Computed values

Crystal & Symmetry & Method & Remark & Mixing energy relative to LuAg5 and LuLi5 in the C2/m structure [meV/atom] \\
\hline
LuLi4Ag & P6/mmm & DFT-PBEsol & doubtful: the cell and its end members may not have kept one structure & -49.49 \\